First-principles data

At the r2SCAN+D4 level, neutral V$_\text{Ga}$ (site 6 of 6) in trigonal Ga$_{6}$As$_{5}$Sb (#156) (supercell of 36 atoms) shows a calculated energy separation between the highest filled and lowest empty states of 0.000 eV.
At the PBEsol level, Pd$_\text{Zn}$ in tetragonal copper zinc tin sulfide Cu$_{2}$ZnSnS$_{4}$ (#82) (1-in-4 replacement) (remark: doubtful: the moment doesn't fit the electron count, so bands are partly filled on this k-mesh) shows a calculated energy separation between the highest filled and lowest empty states of 0.000 eV.
At the GFN1-xTB (tight binding) level, monoclinic ordered Sn$_{0.0625}$Ge$_{0.9375}$ (#8) shows a calculated energy separation between the highest filled and lowest empty states of 0.000 eV.
According to PBEsol, Zn$_\text{Cd}$ in orthorhombic ordered Cd$_{0.25}$Hg$_{0.75}$S (#31) (1-in-4 replacement) has a calculated energy separation between the highest filled and lowest empty states of 0.000 eV.
At the r2SCAN+D3(BJ)-ATM level, Ti substituting for Sc in KNa2ScBr6 (R3) (1 in 4) shows a calculated energy separation between the highest filled and lowest empty states of 0.778 eV.
At the LDA level, neutral Ga$_\text{i}$ in monoclinic scandium gallium aluminum nitride Sc$_{4}$GaAl$_{3}$N$_{8}$ (#8) (supercell of 32 atoms) shows a calculated energy separation between the highest filled and lowest empty states of 0.000 eV.
According to B3PW91, a neutral Sb-on-P antisite in In2Ga2PSb3 (Amm2) (32-atom cell) (remark: doubtful) has a calculated energy separation between the highest filled and lowest empty states of 0.130 eV.
At the HSE06 level, Se$_\text{As}$ (next to 4 In) in triclinic In$_{4}$Ga$_{3}$As$_{3}$Sb$_{4}$ (#1) (1-in-6 replacement) shows a calculated energy separation between the highest filled and lowest empty states of 0.000 eV.
According to HSE06, O$_\text{N}$ in tetragonal CaPdBN (#129) (1-in-8 replacement) has a calculated energy separation between the highest filled and lowest empty states of 0.000 eV.
At the AM05 level, neutral Al$_\text{In}$ (site 1 of 5) in trigonal In$_{5}$AlN$_{5}$As (#156) (supercell of 36 atoms) shows a calculated energy separation between the highest filled and lowest empty states of 0.000 eV.
At the r2SCAN level, neutral V$_\text{Ga}$ (site 1 of 2) in orthorhombic indium gallium aluminum arsenide InGa$_{2}$AlAs$_{4}$ (#25) (supercell of 32 atoms) shows a calculated energy separation between the highest filled and lowest empty states of 0.000 eV.
According to HSE06, In substituting for Si in Zn2SnSiP4 (I-4) (1 in 5) has a calculated energy separation between the highest filled and lowest empty states of 0.000 eV.